Calculated properties

hexagonal La2O3 (P-3m1), Sn_La, net spin 0 μB at charge +1 and 1 μB at charge 0, in a metastable form at charge +1
functional: HISS
remark: one charge is never the lowest (negative U); the host also self-traps holes; such values missed their lab check
vertical emission energy for radiative hole capture at charge state 0: 2.03 eV
vertical absorption energy for exciting a valence band electron to the defect at charge +1: 5.07 eV

tetragonal MgF2, Ni_i
functional: r2SCAN with HSE06 band edges
remark: a lower state may be missing; less sure for a partly filled d or f shell; a charge may not be stable; the host's gap may be too narrow
transition level ε(−1/−2) measured from the VBM: 9.30 eV
transition level ε(−1/−2) measured down from the CBM: 0.17 eV